Calculated properties

Mg2 P4 Si1 Sn1 (space group I-4, tetragonal), (100) facet, d_slab = 5.8 Å by HSE06 => ionization energy 5.2 eV